We ran r2SCAN+rVV10 on rescaled r2SCAN geometries on boron trapped by the silicon vacancy in trimolybdenum silicide (Mo3Si) (Pm-3n) (remark: not checked against measurements) and found that its common logarithm of the vacancy content per matrix atom that puts half of the B in B–vacancy complexes at 100 °C is -74.1, its common logarithm of the vacancy content per matrix atom that puts half of the B in B–vacancy complexes at 400 °C is -41.2 and its common logarithm of the vacancy content per matrix atom that puts half of the B in B–vacancy complexes at 800 °C is -25.9.